Ar segregant at the Σ3 (112)[1-10] STGB in bcc Mo, replacing the most tightly squeezed molybdenum atom, one solute atom for every 0.73 nm²
functional: DFT (r2SCAN)
remark: this method missed its lab check
dopant or impurity segregation energy, bulk Mo substitutional site as zero (negative if trapped): -0.13 eV